HSE06 on r2SCAN geometries predicts that a Zn atom (bonded to 4 O at 1.88 to 2.23 Å) in amorphous-phase InGaZnO₄ (quenched sample no. 4, free of defects) (remark: such values missed their lab check; a learned potential made the glass) has a ⁶⁷Zn quadrupolar coupling constant C_Q of 24.3 MHz.